Simulation summary

crystal  symmetry  method  formation energy [eV per atom]
YTaSbO  P4/nmm, tetragonal  hybrid DFT (HSE06)  -1.76
Sr3MgO4  Cmmm, orthorhombic  DFT (r2SCAN)  -2.79
ZrSi2C3  Imm2, orthorhombic  PET-OMat-S (machine-learned potential)  -0.07
AuInSb  P4/nmm  DFT (r2SCAN)  -0.09